When B2 rubidium chloride (under biaxial strain of -2.4% in the (110) plane) is calculated with MACE-MPA-0 (machine-learned potential), the energy relative to the unstrained cell is 3.767 meV/atom and the mean in-plane stress, positive in tension is -0.856 GPa.

We ran r2SCAN on MnPtGe in P4_2/mmc and found that its theoretical band gap is 0.00 eV.

When PbZnSSe in Pmm2 is calculated with PBE, the volume is 26.5 Å³ per atom.

When Ge3C in R3m is calculated with LDA, the lowest optical phonon at the zone centre (negative if imaginary) is 77.51 cm⁻¹.

When HfZr2GeO8 in Pmm2 is calculated with HSE06@PBE, the theoretical smallest direct gap is 2.447 eV.

When Ti2Sn3O10 in Cmmm is calculated with PBE (remark: without LO-TO splitting), the top optical phonon is 729 cm⁻¹.

We ran r2SCAN on lithium tantalate in C2/c (remark: doubtful: it includes the strain energy of another functional's geometry) and found that its energy of formation is -2.86 eV per atom. As measured, LiTaO3 (hexagonal, R3c) has a formation enthalpy of -1419.2 kJ/mol (298 K).

We ran HSE06@PBE on MgZnO2 in Pmc2_1 and found that its theoretical band gap is 3.73 eV. Experimentally, Mg0.5Zn0.5O (alloy) has a band gap of 4.5 eV (film).

We ran PBEsol on PbSeO4 in C2/c and found that its hole mass (harmonic mean over directions) is 0.621 m_e.

When SiSn in P6_3mc is calculated with GFN1-xTB (tight binding), the volume is 27.5 Å³ per atom.

When PdNi in R-3m is calculated with LDA, the energy of formation is 0.09 eV per atom.

When wurtzite cadmium telluride (under biaxial strain of -1% in the (0001) plane) is calculated with LDA, the mean electron mass is 0.06 electron masses. As measured, unstrained CdTe (F-43m) has an electron mass of 0.1 m_e (298 K).

We ran HSE06 on a 2D sheet of TiSTe (constrained to the HfSTe lattice) (remark: doubtful: the gap is so narrow that the bands may be crossed or inverted) and found that its theoretical smallest direct gap is 0.357 eV.

We ran PBE+U on Y4Ni3O10 in I4/mmm and found that its volume is 11.3 Å³ per atom.

We ran PBE+D3(BJ) on TiPt3SSe7 in P3m1 (+2.4% biaxial strain in the (11-20) plane, other dimensions held) and found that its net moment is 0.01 μB per atom.

When Cs2V2OF10 in P2/c is calculated with PBE+U, the lattice constant a is 6.912 Å, the lattice constant b is 5.808 Å, the lattice constant c is 15.51 Å and the β of the conventional cell is 103.0 °.

When ZnBe2N2 in P-3m1 is calculated with LDA (remark: doubtful: it includes the strain energy of another functional's geometry), the energy of formation is -0.86 eV per atom.

We ran PET-OMAD-S (machine-learned potential) on Ga3AlSbAs3 in Cm and found that its shear modulus (Hill average) is 34.93 GPa, its Young's modulus (Hill average) is 87.77 GPa, its Poisson's ratio (Hill average) is 0.257, its Vickers hardness (empirical estimate) is 5.274 GPa, its longitudinal speed of sound in a polycrystal is 4.615 km/s and its transverse speed of sound in a polycrystal is 2.641 km/s.

We ran GFN1-xTB (tight binding) on GaAl2As3 in P3m1 (+2.4% biaxial strain in the (0001) plane, other dimensions held) (remark: without LO-TO splitting) and found that its top optical phonon is 331 cm⁻¹.

We ran PBE+D3(BJ) on HfTi4S5Se5 in P3m1 and found that its theoretical band gap is 0.00 eV.

When CoPtNi2Al4 in I4/mmm (-1.5% (001) biaxial strain, out-of-plane dimension fixed) is calculated with PBE, the theoretical band gap is 0.00 eV.

We ran PBE+SOC on NbTaSi4 in F222 and found that its theoretical band gap is 0.00 eV.

We ran PBEsol on HfNbTi2Si4 in Pmmm (external pressure of 7.5 GPa) and found that its density of states within about 0.2 eV of the Fermi level is 0.540 states/eV per atom.

When In2SbAs in P1 is calculated with PBEsol, the energy of formation is -0.12 eV per atom.